DFT results

[DFT-HSE06] Ba2MgCl6 [P2_12_12_1, orthorhombic]: calculated band-gap energy = 6.38 eV